Calculated properties

At the rev-vdW-DF2 level, F in place of one Si atom 2.7 Å below the Si-terminated hexagonal MoSi2(10-11) surface (F shifts off the site during geometry optimization) shows a height of the fluorine atom over the uppermost atoms of the pristine surface of -1.71 Å, an off-centre displacement of the fluorine atom of 1.36 Å, a minimum F–Si interatomic distance of 1.86 Å, a minimum F–Mo interatomic distance of 2.27 Å, a Bader net atomic charge Q(F) of -0.89 e and a Δr_max (host atoms) of 0.62 Å.

At the rev-vdW-DF2 level, F substituting for one Zr atom at a depth of 1.1 Å in Si-terminated ZrSi2(021) (axes c < a < b, F relaxes off the site) (remark: metastable, as the impurity lies over 1 eV lower away from the site) shows a height of the fluorine atom over the uppermost atoms of the pristine surface of -2.69 Å, an off-centre displacement of the fluorine atom of 1.60 Å, a minimum F–Si interatomic distance of 1.71 Å, a Bader net atomic charge Q(F) of -0.92 e and a Δr_max (host atoms) of 0.39 Å.

At the rev-vdW-DF2 level, one F atom filling a single Co vacancy 3.0 Å beneath the Co/Si-terminated (100) facet of CoSi (F shifts off the site during geometry optimization) shows a height of the fluorine atom over the uppermost atoms of the pristine surface of -2.62 Å, an off-centre displacement of the fluorine atom of 0.93 Å, a minimum F–Si interatomic distance of 1.79 Å, a minimum F–Co interatomic distance of 2.18 Å, a Bader net atomic charge Q(F) of -0.91 e and a Δr_max (host atoms) of 0.54 Å.

According to rev-vdW-DF2, one F atom filling a single Al vacancy 2.1 Å beneath the Al/Ni-terminated (110) facet of NiAl (F shifts off the site during geometry optimization) (remark: metastable, as a structure with a displaced host atom lies over 1 eV lower) has a height of the fluorine atom over the uppermost atoms of the pristine surface of -2.77 Å, an off-centre displacement of the fluorine atom of 1.14 Å, a minimum F–Al interatomic distance of 1.82 Å, a minimum F–Ni interatomic distance of 2.22 Å, a Bader net atomic charge Q(F) of -0.87 e and a Δr_max (host atoms) of 0.34 Å.

At the rev-vdW-DF2 level, the transition state of fluorine in-diffusion at the Al–Ir-terminated IrAl(110) surface (F at 2.0 at./nm², between its strongest binding sites 0 to 2.15 Å and 2.15 to 4.3 Å under the surface) shows a height of the fluorine atom over the uppermost atoms of the pristine surface of -2.37 Å, a minimum F–Al interatomic distance of 1.82 Å, a minimum F–Ir interatomic distance of 2.02 Å and a Bader net atomic charge Q(F) of -0.89 e.

According to rev-vdW-DF2, F_Ir in the outermost atomic layer of Ir(111) (F shifts off the site during geometry optimization) has a height of the fluorine atom over the uppermost atoms of the pristine surface of 1.46 Å, an off-centre displacement of the fluorine atom of 2.27 Å, a minimum F–Ir interatomic distance of 2.15 Å, a Bader net atomic charge Q(F) of -0.57 e and a Δr_max (host atoms) of 0.08 Å.

According to rev-vdW-DF2, Al/Ru-terminated RuAl(110) with one Ru atom in the outermost plane replaced by F (F shifts off the site during geometry optimization) has a height of the fluorine atom over the uppermost atoms of the pristine surface of 1.32 Å, an off-centre displacement of the fluorine atom of 2.32 Å, a minimum F–Al interatomic distance of 1.76 Å, a Bader net atomic charge Q(F) of -0.84 e and a Δr_max (host atoms) of 0.15 Å.

According to rev-vdW-DF2, subsurface F interstitial in Cu(111) (2.0 F/nm², most stable site at depth ≤ 2.15 Å) has a height of the fluorine atom over the uppermost atoms of the pristine surface of -1.02 Å, a minimum F–Cu interatomic distance of 2.00 Å and a Bader net atomic charge Q(F) of -0.73 e.

At the rev-vdW-DF2 level, the (112) slab of tetragonal WSi2 with one F atom substituted at the W site 5.1 Å below its Si-terminated surface (F shifts off the site during geometry optimization) shows a height of the fluorine atom over the uppermost atoms of the pristine surface of -5.62 Å, an off-centre displacement of the fluorine atom of 1.13 Å, a minimum F–Si interatomic distance of 1.73 Å, a Bader net atomic charge Q(F) of -0.95 e and a Δr_max (host atoms) of 0.23 Å.

According to rev-vdW-DF2, the TiSi(210) slab with one F atom substituted at the Ti site 3.1 Å below its Si/Ti-terminated surface (axes b < c < a, F relaxes off the site) has a height of the fluorine atom over the uppermost atoms of the pristine surface of -2.08 Å, an off-centre displacement of the fluorine atom of 1.47 Å, a minimum F–Ti interatomic distance of 2.04 Å, a minimum F–Si interatomic distance of 2.39 Å, a Bader net atomic charge Q(F) of -0.81 e and a Δr_max (host atoms) of 0.37 Å.

According to rev-vdW-DF2, the F in-diffusion saddle point for the Si termination of CoSi2(111) (F coverage 4.0 nm⁻² (2 per cell), least strongly bound atom between its lowest-energy surface and subsurface (depth ≤ 2.58 Å) sites, others stay on the surface) has a height of the fluorine atom over the uppermost atoms of the pristine surface of -2.07 Å, a minimum F–Si interatomic distance of 2.06 Å, a minimum F–Co interatomic distance of 2.08 Å, a distance d_F–F to the nearest neighbouring F of the overlayer of 4.05 Å and a Bader net atomic charge Q(F) of -0.84 e.

At the rev-vdW-DF2 level, the F_Pt defect 2.3 Å below the Pt(111) surface shows a height of the fluorine atom over the uppermost atoms of the pristine surface of -2.45 Å, an off-centre displacement of the fluorine atom of 0.15 Å, a minimum F–Pt interatomic distance of 2.66 Å, a Bader net atomic charge Q(F) of -0.64 e and a Δr_max (host atoms) of 0.11 Å.

At the rev-vdW-DF2 level, F in place of one Si atom 2.1 Å below the Sc-terminated ScSi(010) surface (axes c < a < b, F relaxes off the site) shows a height of the fluorine atom over the uppermost atoms of the pristine surface of -2.89 Å, an off-centre displacement of the fluorine atom of 0.96 Å, a minimum F–Sc interatomic distance of 2.06 Å, a Bader net atomic charge Q(F) of -0.87 e and a Δr_max (host atoms) of 0.15 Å.

According to rev-vdW-DF2, the NiSi(010) slab with one F atom substituted at the Si site 3.3 Å below its Ni/Si-terminated surface (c > a > b cell setting) (remark: run without spin, though it may be magnetic) has a height of the fluorine atom over the uppermost atoms of the pristine surface of -3.32 Å, an off-centre displacement of the fluorine atom of 0.46 Å, a minimum F–Ni interatomic distance of 2.05 Å, a Bader net atomic charge Q(F) of -0.73 e and a Δr_max (host atoms) of 0.15 Å.

At the rev-vdW-DF2 level, atomic F on the Al-terminated θ-CuAl2(001) surface (least strongly bound atom of the F adlayer (9.6 nm⁻², 7 per cell), lowest-energy site, other adatoms remaining on the surface) (remark: the layer reconstructs the surface, and other reconstructions may be lower) shows a height of the fluorine atom over the uppermost atoms of the pristine surface of 1.03 Å, a minimum F–Al interatomic distance of 1.83 Å, a distance d_F–F to the nearest neighbouring F of the overlayer of 2.54 Å and a Bader net atomic charge Q(F) of -0.94 e.

According to rev-vdW-DF2, F substituting for one Ti atom at a depth of 4.7 Å in Si-terminated C54 TiSi2(111) (shortest axis a, longest axis c, fluorine relaxes out of the lattice site) (remark: the clean surface is partly reconstructed) has a height of the fluorine atom over the uppermost atoms of the pristine surface of -5.34 Å, an off-centre displacement of the fluorine atom of 1.36 Å, a minimum F–Si interatomic distance of 1.82 Å, a minimum F–Ti interatomic distance of 2.26 Å, a Bader net atomic charge Q(F) of -0.91 e and a Δr_max (host atoms) of 0.35 Å.

At the rev-vdW-DF2 level, the CoAl(110) slab with one F atom substituted at the Co site 4.1 Å below its Al/Co-terminated surface (F shifts off the site during geometry optimization) shows a height of the fluorine atom over the uppermost atoms of the pristine surface of -4.21 Å, an off-centre displacement of the fluorine atom of 0.84 Å, a minimum F–Al interatomic distance of 2.04 Å, a minimum F–Co interatomic distance of 2.13 Å, a Bader net atomic charge Q(F) of -1.03 e and a Δr_max (host atoms) of 0.13 Å.

According to rev-vdW-DF2, the F_Pd defect 2.3 Å below the Pd(111) surface has a height of the fluorine atom over the uppermost atoms of the pristine surface of -2.47 Å, an off-centre displacement of the fluorine atom of 0.21 Å, a minimum F–Pd interatomic distance of 2.59 Å, a Bader net atomic charge Q(F) of -0.65 e and a Δr_max (host atoms) of 0.09 Å.

At the rev-vdW-DF2 level, the F_Al defect 4.7 Å below the Al(111) surface (F shifts off the site during geometry optimization) shows a height of the fluorine atom over the uppermost atoms of the pristine surface of -3.20 Å, an off-centre displacement of the fluorine atom of 1.51 Å, a minimum F–Al interatomic distance of 1.97 Å, a Bader net atomic charge Q(F) of -1.07 e and a Δr_max (host atoms) of 0.17 Å.

According to rev-vdW-DF2, the Al3Sc(111) slab with one F atom substituted at the Sc site 0.2 Å below its Al/Sc-terminated surface (F shifts off the site during geometry optimization) has a height of the fluorine atom over the uppermost atoms of the pristine surface of 0.90 Å, an off-centre displacement of the fluorine atom of 2.22 Å, a minimum F–Al interatomic distance of 1.89 Å, a Bader net atomic charge Q(F) of -0.98 e and a Δr_max (host atoms) of 0.18 Å.

According to rev-vdW-DF2, F-substituted Mo3Si(110) (Si-terminated, one Si → F, site depth 3.2 Å) has a height of the fluorine atom over the uppermost atoms of the pristine surface of -3.36 Å, an off-centre displacement of the fluorine atom of 0.77 Å, a minimum F–Mo interatomic distance of 2.20 Å, a Bader net atomic charge Q(F) of -0.78 e and a Δr_max (host atoms) of 0.15 Å.

At the rev-vdW-DF2 level, the RhAl(110) slab with one F atom substituted at the Rh site 0.2 Å below its Al/Rh-terminated surface (F shifts off the site during geometry optimization) shows a height of the fluorine atom over the uppermost atoms of the pristine surface of 1.08 Å, an off-centre displacement of the fluorine atom of 1.96 Å, a minimum F–Al interatomic distance of 1.90 Å, a Bader net atomic charge Q(F) of -0.95 e and a Δr_max (host atoms) of 0.11 Å.